compound & space group & method & total DOS at the Fermi energy [per eV per atom] & unrenormalised electronic heat capacity coefficient [mJ/(mol K²)] \\
\hline
tetragonal Mo$_{2}$CoB$_{2}$ & P4/mbm, No. 127 & DFT (r2SCAN) & 0.45 & 5.30 \\
WMo2Te2Se2S2 & P3m1 & r2SCAN+rVV10 & 0.05 & 0.99 \\